{"formula": "ordered MoPtSe2.5Te1.5", "sg": "Pm", "xc": "rev-vdW-DF2", "mean atomic volume [Å^3/atom]": 22.7}
{"formula": "Y2Sb", "sg": "P4/nmm", "xc": "DFT-HSE06", "mean atomic volume [Å^3/atom]": 28.1}